formula & symmetry & functional & electron band mass [m_e] \\
\hline
cubic strontium stannate & Pm$\bar{3}$m & PBEsol & 0.20 \\